DFT results

HSE06 run on HfO4Sn, (001) film, approximately 10 Å thick, indexed in the ordered unit cell, with Se on the outermost O sites finished: electron affinity = 6.03 eV
r2SCAN run on cubic perovskite BaMoO3 (Pm-3m, cubic), K at the Ba position (KBa), 25% K doping finished: density of states within about 0.4 eV of the Fermi level = 0.366 states/eV per atom